Calculations on the gas-phase dipolar dissociation e⁻ + C3F8 → C2F5⁻ + CF3⁺ + e⁻ (parent molecule: octafluoropropane) with r²SCAN-D4//ωB97X-D3(BJ) (remark: not checked against measurements) yield a thermochemical threshold energy at 0 K of 11.08 eV.
With ωB97M-V//ωB97X-D3(BJ), we obtain for dissociative electron attachment to gas-phase GeF(OH) producing GeF⁻ and OH (remark: not checked against measurements) a thermochemical threshold energy at 0 K of 3.70 eV.
With ωB97M-V//ωB97X-D3(BJ), we obtain for the gas-phase electron–ZrFCl collision process yielding the ZrF⁺ fragment ion, a neutral Cl atom and 2 free electrons (remark: not checked against measurements) a thermochemical threshold energy at 0 K of 11.88 eV.
With r²SCAN-D4//ωB97X-D3(BJ), we obtain for the gas-phase electron-impact dissociative ionization N2H4 + e⁻ → H⁺ + N2H3 + 2e⁻ (parent molecule: hydrazine) a thermochemical threshold energy at 0 K of 16.82 eV.
With CCSD(T)//ωB97X-D3(BJ), we obtain for the gas-phase dissociative ionization e⁻ + ZrCl3(OMe) → ZrCl2(OMe) + Cl⁺ + 2 e⁻ (remark: not checked against measurements) a thermochemical threshold energy at 0 K of 17.89 eV.
With ωB97M-V//ωB97X-D3(BJ), we obtain for the gas-phase dissociative ionization e⁻ + Ge(vinyl)2 → Ge(vinyl) + C2H3⁺ + 2 e⁻ (remark: not checked against measurements) a thermochemical threshold energy at 0 K of 11.68 eV.
With PBE0-D3(BJ)//ωB97X-D3(BJ), we obtain for the gas-phase dissociative electron attachment e⁻ + MeSH → SMe + H⁻ (parent molecule: methanethiol) (remark: not checked against measurements) a thermochemical threshold energy at 0 K of 2.96 eV.
Calculations on the gas-phase dissociative ionization e⁻ + Au(OH) → Au + OH⁺ + 2 e⁻ with B2GP-PLYP-D3(BJ)//ωB97X-D3(BJ) (remark: not checked against measurements) yield a thermochemical threshold energy at 0 K of 15.24 eV.
Calculations on the gas-phase dissociative ionization e⁻ + SnF4(NCMe) → SnF3(NCMe)⁺ + F + 2 e⁻ (NCMe: acetonitrile) with ωB97M-V//ωB97X-D3(BJ) (remark: not checked against measurements) yield a thermochemical threshold energy at 0 K of 12.13 eV.
With r²SCAN-D4//ωB97X-D3(BJ), we obtain for the gas-phase dissociative electron attachment e⁻ + IrCp(thf) → Ir(thf) + Cp⁻ (thf: tetrahydrofuran) (remark: not checked against measurements; includes a large, rough spin-orbit shift; a ground state's spin is unsure) a thermochemical threshold energy at 0 K of 1.84 eV.
Calculations on the gas-phase dissociative ionization e⁻ + PMe2(SMe) → PMe2⁺ + SMe + 2 e⁻ with CCSD(T)//ωB97X-D3(BJ) (remark: not checked against measurements) yield a thermochemical threshold energy at 0 K of 10.80 eV.
Calculations on the gas-phase electron-impact dissociative ionization HfCl3(O2CH) + e⁻ → Cl⁺ + HfCl2(O2CH) + 2e⁻ with PBE0-D3(BJ)//ωB97X-D3(BJ) (remark: not checked against measurements) yield a thermochemical threshold energy at 0 K of 18.10 eV.
With B2GP-PLYP-D3(BJ)//ωB97X-D3(BJ), we obtain for the gas-phase ion-pair formation e⁻ + W(CF3)F5 → WF5⁻ + CF3⁺ + e⁻ (remark: not checked against measurements) a thermochemical threshold energy at 0 K of 8.54 eV.
With r²SCAN-D4//ωB97X-D3(BJ), we obtain for the gas-phase ion-pair formation e⁻ + GeCl3(NEtMe) → GeCl3⁻ + NEtMe⁺ (rearranged) + e⁻ (remark: not checked against measurements) a thermochemical threshold energy at 0 K of 4.38 eV.
Calculations on the H2O⁺ + Ni(CO)2 + 2e⁻ fragmentation channel of gas-phase Ni(CO)2(OH2) under electron impact with B2GP-PLYP-D3(BJ)//ωB97X-D3(BJ) (remark: not checked against measurements) yield a thermochemical threshold energy at 0 K of 13.27 eV.
With r²SCAN-D4//ωB97X-D3(BJ), we obtain for the gas-phase ion-pair dissociation e⁻ + RuOF2 → RuF2⁺ + O⁻ + e⁻ (remark: not checked against measurements) a thermochemical threshold energy at 0 K of 13.19 eV.